Relaxed structures from a DFT study of Pb on Al's site in Al8SbAs7 (F-43m)

They can include metastable forms and reference structures, such as a clean host or a free molecule. Learned potentials proposed many of the starting structures, and made any amorphous part.

A periodic cell (Al31As28PbSb4, charge +1), relaxed in HSE06 with forces of up to 0.11 eV/Å left:
64
Lattice="0 11.485 0 -11.485 0 0 0 0 11.485" pbc="T T T"
As -5.746 0.013 0.009
As -2.863 2.865 0.009
As -11.469 5.739 0.01
Sb -5.743 5.74 0.006
As -8.618 8.621 0.008
Al -4.312 1.438 1.424
Al -1.428 4.309 1.428
Al -10.045 7.174 1.425
Al -7.176 10.056 1.428
Al -9.987 1.497 1.496
Al -7.244 4.239 1.496
Al -4.244 7.24 1.488
Al -1.489 9.995 1.484
As -2.855 0.03 2.844
As -11.455 8.629 2.845
As -5.737 2.86 2.859
As -0.004 2.878 2.866
As -8.624 5.746 2.858
As -2.873 5.736 2.86
As -5.748 8.611 2.86
As -8.607 11.481 2.866
Al -7.236 1.491 4.244
Al -9.993 4.248 4.244
Al -1.444 7.214 4.187
Al -4.27 10.04 4.187
Al -1.425 1.44 4.302
Al -4.294 4.275 4.273
Al -7.21 7.19 4.272
Al -10.044 10.058 4.302
As -5.843 5.642 5.648
As -2.73 8.754 5.608
As -11.459 0.024 5.724
Sb -5.738 -0.001 5.743
As -8.617 2.867 5.738
As -2.871 2.867 5.73
Sb -0.001 5.745 5.743
As -8.617 8.613 5.731
Pb -4.281 7.203 7.147
Al -10.045 1.438 7.172
Al -4.244 1.495 7.234
Al -1.461 4.206 7.218
Al -7.209 4.275 7.201
Al -9.99 7.239 7.234
Al -7.277 10.023 7.218
Al -1.375 10.109 7.193
As -8.625 0.018 8.615
As -11.466 2.857 8.614
As -5.754 2.857 8.611
As -8.627 5.73 8.61
As -0.003 8.615 8.609
As -2.869 11.481 8.609
As -2.776 5.646 8.718
As -5.838 8.707 8.718
Al -1.493 1.494 9.988
Al -4.282 4.205 10.022
Al -7.278 7.201 10.022
Al -9.99 9.992 9.988
Al -7.182 1.426 10.058
Al -10.058 4.301 10.057
Al -1.391 7.192 10.091
Al -4.292 10.092 10.09
Sb -11.48 0.005 11.478
As -8.614 2.871 11.475
As -2.868 8.616 11.475

A periodic cell (Al31As28PbSb4, net moment 1 μB), relaxed in HSE06:
64
Lattice="0 11.485 0 -11.485 0 0 0 0 11.485" pbc="T T T"
As -5.755 0.019 0.011
As -2.872 2.841 0.023
As -11.465 5.729 0.011
As -8.643 8.612 0.022
Al -4.323 1.423 1.427
Al -1.434 4.301 1.421
Al -10.061 7.162 1.427
Al -7.183 10.05 1.421
Al -9.991 1.494 1.484
Al -7.238 4.245 1.478
Al -4.248 7.236 1.478
Al -1.498 9.985 1.486
As -2.869 0.023 2.84
As -5.746 2.847 2.838
As -8.637 5.737 2.838
As -11.461 8.614 2.84
As -0.011 2.865 2.861
As -2.875 5.73 2.852
As -5.753 8.608 2.853
As -8.619 11.473 2.861
Al -7.246 1.49 4.235
Al -9.994 4.238 4.235
Al -1.464 7.228 4.194
Al -4.256 10.02 4.194
Al -1.434 1.425 4.299
Al -4.318 4.265 4.252
Al -7.219 7.166 4.252
Al -10.059 10.049 4.299
As -5.897 5.587 5.563
As -2.731 8.753 5.596
As -11.469 0.015 5.727
As -8.639 2.844 5.736
As -2.872 2.87 5.719
Sb -0.004 5.74 5.728
As -8.614 8.612 5.719
Sb -5.745 11.481 5.728
Al -10.06 1.424 7.17
Al -4.248 1.492 7.221
Al -1.446 4.193 7.224
Al -7.215 4.269 7.159
Al -9.992 7.236 7.222
Pb -4.326 7.157 7.188
Al -7.291 10.037 7.224
Al -1.398 10.086 7.168
As -8.641 0.026 8.611
As -11.458 2.843 8.611
As -5.75 2.867 8.598
As -8.617 5.734 8.598
As -0.005 8.611 8.603
As -2.873 11.479 8.603
As -2.696 5.586 8.759
As -5.897 8.787 8.759
Al -7.179 1.43 10.042
Al -1.499 1.492 9.985
Al -4.248 4.198 10.017
Al -10.054 4.305 10.042
Al -7.286 7.236 10.017
Al -9.992 9.985 9.984
Al -1.384 7.168 10.087
Al -4.316 10.1 10.087
As -8.613 2.87 11.464
Sb -5.741 5.743 11.464
As -2.87 8.613 11.46
Sb -0.003 11.481 11.477

A periodic cell (Al31As28PbSb4, charge -1), relaxed in HSE06:
64
Lattice="0 11.485 0 -11.485 0 0 0 0 11.485" pbc="T T T"
As -5.752 0.041 0.019
As -2.872 2.815 0.05
As -11.443 5.732 0.019
As -8.669 8.612 0.049
Al -7.211 4.273 1.446
Al -1.425 4.303 1.414
Al -7.181 10.059 1.414
Al -4.319 1.394 1.458
Al -9.983 1.501 1.467
Al -10.089 7.165 1.457
Al -4.241 7.243 1.457
Al -1.496 9.988 1.487
As -5.745 2.845 2.812
As -8.639 5.738 2.813
As -2.865 5.74 2.838
As -5.744 8.618 2.838
As -0.004 2.862 2.856
As -0.017 8.61 2.877
As -8.622 11.481 2.856
As -2.874 11.466 2.877
Al -7.242 1.5 4.224
Al -9.984 4.242 4.224
Al -4.318 4.265 4.215
Al -7.22 7.166 4.215
Al -1.434 1.417 4.295
Al -1.519 7.239 4.257
Al -4.245 9.965 4.257
Al -10.067 10.05 4.295
As -5.948 5.536 5.43
Sb -5.736 0.017 5.714
As -8.664 2.82 5.733
As -2.857 2.889 5.706
Sb -11.467 5.748 5.714
As -8.595 8.627 5.706
As -2.875 8.609 5.74
As -0.021 11.463 5.728
Al -7.208 4.276 7.099
Al -10.088 1.395 7.163
Al -4.239 1.509 7.208
Al -1.397 4.188 7.215
Al -9.976 7.245 7.208
Al -1.454 10.031 7.154
Al -7.295 10.087 7.215
Pb -4.522 6.96 7.394
As -2.864 0.013 8.596
As -8.65 0.051 8.609
As -11.432 2.833 8.608
As -5.725 2.905 8.581
As -8.579 5.759 8.581
As -11.471 8.62 8.596
As -2.55 5.529 8.808
As -5.953 8.932 8.806
Al -7.156 1.451 10.021
Al -1.487 1.5 9.985
Al -4.181 4.207 10.014
Al -10.034 4.328 10.02
Al -7.276 7.303 10.013
Al -9.984 9.997 9.985
Al -1.346 7.167 10.088
Al -4.317 10.138 10.087
Sb -5.718 5.766 11.413
As -2.859 8.625 11.441
As -8.599 2.885 11.45
Sb -0.001 11.483 11.476

A periodic cell (Al31As28PbSb4, charge +1), relaxed in DD-RSH-CAM with forces of up to 0.10 eV/Å left:
64
Lattice="0 11.485 0 -11.485 0 0 0 0 11.485" pbc="T T T"
As -5.746 0.013 0.009
As -2.863 2.865 0.009
As -11.469 5.739 0.01
Sb -5.743 5.74 0.007
As -8.618 8.621 0.008
Al -4.311 1.438 1.424
Al -1.428 4.309 1.428
Al -10.045 7.174 1.425
Al -7.176 10.056 1.428
Al -9.987 1.497 1.496
Al -7.244 4.239 1.496
Al -4.244 7.24 1.488
Al -1.489 9.995 1.484
As -2.855 0.03 2.844
As -11.454 8.629 2.844
As -5.737 2.86 2.859
As -0.004 2.878 2.866
As -8.624 5.746 2.858
As -2.873 5.736 2.86
As -5.748 8.611 2.86
As -8.607 11.481 2.866
Al -7.236 1.491 4.244
Al -9.993 4.248 4.244
Al -1.444 7.214 4.187
Al -4.27 10.041 4.187
Al -1.425 1.439 4.302
Al -4.294 4.274 4.273
Al -7.21 7.19 4.272
Al -10.044 10.058 4.302
As -5.845 5.64 5.646
As -2.728 8.757 5.605
As -11.459 0.024 5.724
Sb -5.738 -0.001 5.743
As -8.617 2.867 5.737
As -2.871 2.867 5.73
Sb -0.001 5.745 5.744
As -8.617 8.613 5.731
Pb -4.28 7.203 7.147
Al -10.045 1.438 7.172
Al -4.244 1.495 7.234
Al -1.461 4.206 7.218
Al -7.21 4.274 7.201
Al -9.99 7.239 7.234
Al -7.277 10.023 7.218
Al -1.375 10.109 7.193
As -8.626 0.018 8.615
As -11.466 2.857 8.614
As -5.754 2.857 8.61
As -8.627 5.73 8.61
As -0.003 8.615 8.609
As -2.869 11.481 8.609
As -2.774 5.644 8.72
As -5.84 8.709 8.72
Al -1.493 1.494 9.988
Al -4.282 4.205 10.022
Al -7.279 7.201 10.022
Al -9.99 9.992 9.988
Al -7.182 1.426 10.058
Al -10.058 4.301 10.057
Al -1.391 7.192 10.091
Al -4.292 10.093 10.09
Sb -11.48 0.006 11.478
As -8.614 2.871 11.475
As -2.868 8.616 11.475

A periodic cell (Al31As28PbSb4, net moment 1 μB), relaxed in DD-RSH-CAM:
64
Lattice="0 11.485 0 -11.485 0 0 0 0 11.485" pbc="T T T"
As -5.755 0.018 0.011
As -2.873 2.841 0.022
As -11.465 5.729 0.011
As -8.642 8.611 0.022
Al -4.323 1.422 1.427
Al -1.434 4.3 1.421
Al -10.061 7.161 1.427
Al -7.183 10.049 1.421
Al -9.99 1.494 1.484
Al -7.238 4.246 1.479
Al -4.248 7.236 1.477
Al -1.498 9.985 1.486
As -2.869 0.022 2.84
As -5.746 2.847 2.839
As -8.637 5.737 2.839
As -11.462 8.615 2.84
As -0.01 2.866 2.861
As -2.875 5.73 2.852
As -5.753 8.609 2.852
As -8.618 11.474 2.861
Al -7.246 1.49 4.235
Al -9.994 4.238 4.236
Al -1.464 7.227 4.194
Al -4.257 10.02 4.194
Al -1.434 1.425 4.299
Al -4.316 4.265 4.251
Al -7.219 7.168 4.251
Al -10.059 10.05 4.299
As -5.898 5.586 5.559
As -2.732 8.752 5.597
As -11.47 0.014 5.727
As -8.639 2.845 5.737
As -2.872 2.87 5.719
Sb -0.003 5.74 5.728
As -8.614 8.612 5.718
Sb -5.744 11.481 5.728
Al -10.061 1.423 7.17
Al -4.248 1.492 7.221
Al -1.445 4.193 7.223
Al -7.215 4.269 7.16
Al -9.991 7.236 7.221
Pb -4.33 7.154 7.19
Al -7.291 10.038 7.223
Al -1.398 10.086 7.17
As -8.641 0.026 8.611
As -11.458 2.843 8.611
As -5.75 2.867 8.598
As -8.617 5.734 8.598
As -0.004 8.611 8.603
As -2.873 11.48 8.603
As -2.693 5.586 8.761
As -5.898 8.791 8.76
Al -7.179 1.429 10.042
Al -1.499 1.492 9.985
Al -4.248 4.198 10.016
Al -10.055 4.305 10.042
Al -7.286 7.236 10.016
Al -9.992 9.985 9.984
Al -1.383 7.169 10.087
Al -4.315 10.101 10.087
As -8.613 2.871 11.464
Sb -5.741 5.743 11.464
As -2.87 8.614 11.46
Sb -0.003 11.481 11.476

A periodic cell (Al31As28PbSb4, charge -1), relaxed in DD-RSH-CAM:
64
Lattice="0 11.485 0 -11.485 0 0 0 0 11.485" pbc="T T T"
As -5.751 0.04 0.017
As -2.873 2.815 0.05
As -11.444 5.733 0.018
As -8.669 8.611 0.049
Al -7.21 4.274 1.447
Al -1.425 4.302 1.413
Al -7.182 10.06 1.413
Al -4.32 1.392 1.459
Al -9.982 1.502 1.466
Al -10.091 7.164 1.459
Al -4.241 7.243 1.457
Al -1.496 9.989 1.488
As -5.745 2.846 2.813
As -8.638 5.739 2.813
As -2.864 5.741 2.837
As -5.743 8.62 2.837
As -0.003 2.862 2.856
As -0.019 8.61 2.879
As -8.622 11.481 2.856
As -2.874 11.464 2.879
Al -7.242 1.502 4.224
Al -9.982 4.241 4.224
Al -4.315 4.265 4.212
Al -7.22 7.169 4.213
Al -1.433 1.416 4.295
Al -1.523 7.239 4.26
Al -4.245 9.961 4.26
Al -10.068 10.051 4.295
As -5.948 5.537 5.426
Sb -5.734 0.019 5.712
As -8.664 2.82 5.735
As -2.856 2.889 5.705
Sb -11.465 5.75 5.712
As -8.595 8.628 5.705
As -0.023 11.461 5.728
As -2.886 8.598 5.751
Al -7.207 4.277 7.1
Al -10.09 1.393 7.164
Al -4.238 1.51 7.208
Al -1.395 4.188 7.212
Al -9.975 7.246 7.208
Al -1.457 10.028 7.154
Al -7.295 10.089 7.212
Pb -4.537 6.944 7.41
As -2.863 0.014 8.594
As -8.649 0.05 8.608
As -11.433 2.834 8.608
As -5.724 2.906 8.58
As -8.578 5.76 8.58
As -11.47 8.621 8.595
As -2.544 5.53 8.808
As -5.952 8.937 8.805
Al -7.155 1.45 10.02
Al -1.487 1.501 9.985
Al -4.181 4.208 10.012
Al -10.034 4.329 10.02
Al -7.275 7.303 10.011
Al -9.983 9.996 9.985
Al -1.344 7.171 10.088
Al -4.313 10.14 10.087
As -8.598 2.886 11.449
Sb -5.717 5.767 11.412
As -2.858 8.626 11.441
Sb -0.001 11.483 11.476
